{"formula": "Zn3Ni7 (010)", "sg": "C2/m, #12", "case": "3.6 Å slab", "xc": "r²SCAN", "remark": "doubtful", "net magnetization [Bohr magnetons per atom]": 0.4}
{"formula": "Al3Ga3B2P8", "sg": "R3m, #160", "xc": "DD-r2SCANH", "theoretical largest gap near EF [eV]": 1.587, "theoretical electronic gap between occupied and empty levels [eV]": 1.587}
{"formula": "CoLiSO4F", "sg": "P-1, #2", "case": "point defect V(Li)⁰, 32 atoms/cell", "xc": "r²SCAN", "mean outward relaxation of the nearest neighbours around the defect [Å]": 0.111, "displacement d_max of the most displaced host atom [Å]": 0.170}
{"formula": "CoCu2Al3", "sg": "P3m1", "case": "(11-20) surface, 8.2 Å film", "xc": "GGA-PBEsol", "density of electronic states g(E) within roughly 0.2 eV on either side of the Fermi level [states/eV per atom]": 0.589, "spin polarization near EF [%]": -19.86, "maximum spin magnetic moment on a single atom [Bohr magnetons]": 0.957}